crystal & space group & theory & atomic volume [Å^3/atom] \\
\hline
ScPdNi4 & F-43m & SevenNet-0 (machine-learned potential) & 13.0 \\